| formula | symmetry | functional | density ρ [g/cc] | cohesive energy E$_{c}$ [eV per atom] | DOS at the Fermi level [per eV per atom] |
|---|---|---|---|---|---|
| YPaPt2 | Pmc21 | r²SCAN | 13.39 | 6.65 | 0.869 |